DFT results

Within Stillinger-Weber (force field), CdHgTe2 (P3m1) is found to have a volume of 33.8 Å³ per atom.